{"formula": "a-In-Ga-O (cation ratio In:Ga = 2:1)", "case": "In atom (neighbours O at 2.05, 2.08, 2.15, 2.17 and 2.25 Å; nearest metal Ga at 3.01 Å; 2.56 Å from the defect) at interstitial H (charge +1; as a hydroxyl; nearest metals In at 2.5 Å, In at 2.6 Å, Ga at 2.6 Å, In at 2.6 Å and In at 2.7 Å)", "xc": "r²SCAN", "remark": "such values missed their lab check, which had only other elements; a learned potential made the glass", "quadrupole coupling C_Q of ¹¹⁵In [MHz]": 362, "field-gradient asymmetry η": 0.39}
{"formula": "amorphous InGaZnO4", "case": "In atom (bonded to 5 O; 3.69 Å from the defect) at interstitial H (charge -1; as H on metal; nearest metals Ga at 1.6 Å, Zn at 2.0 Å, Ga at 2.8 Å, In at 3.0 Å and Ga at 3.3 Å)", "xc": "LAK on r²SCAN geometries", "remark": "such values missed their lab check, which had only other elements; a learned potential made the glass; usually not the lowest form at this charge; includes a lasting rearrangement of the glass", "quadrupole coupling C_Q of ¹¹⁵In [MHz]": -162}